First-principles data

cubic zirconium nitride in Fm-3m, Mo diffusion by exchange with a vacancy, substituting for Zr, as a complex with a vacant Zr site by HSE06 on r²SCAN geometries (remark: not checked against measurements; a hybrid on so coarse a k-mesh is unreliable in a metal; activation energies built on it missed their lab check) => migration barrier (in all three dimensions) 3.93 eV, top of the highest hop in which the guest moves (above the lowest guest-vacancy pair) 3.93 eV
amorphous form of InGaZnO4, O atom (bonded to 2 In, 1 Ga and 1 Zn; 3.08 Å from the defect) at an O vacancy (charge 0; the missing O was bonded to 1 In, 1 Ga and 2 Zn; nearest metals In at 1.7 Å, Zn at 1.9 Å, Zn at 2.1 Å, Ga at 2.6 Å and In at 3.3 Å) by LAK on r²SCAN geometries (remark: such values missed their lab check; a learned potential made the glass; the sign means little, as η is near 1) => quadrupole coupling C_Q of ¹⁷O -2.03 MHz
Si36N22C28H54 model of a-SiCN:H at 39 at% H, reaction Si-N + CH3OH → Si-OCH3 + H-N of one molecule with one Si-N bond, one 1.75 Å bond picked for low TS energy and forming Si–N–Si angles of 113° and 122°, with 1 H and 3 N on the attacked Si and 3 Si on the leaving N by rev-vdW-DF2 on r²SCAN+rVV10 geometries (remark: barely checked against measurements; the glass is a bond-switching model; probably about 0.2 eV too low, to judge by coupled cluster on molecules; the highest of 2 saddles) => transition-state energy (relative to the free gas and the empty glass) 0.34 eV, activation barrier (from the molecule's lowest state beside the bond) 0.92 eV
the gas-phase dissociation Si(NEt2) → Si + NEt2 by CCSD(T)//ωB97X-D3(BJ) (remark: not checked against measurements) => bond dissociation energy at 0 K 3.90 eV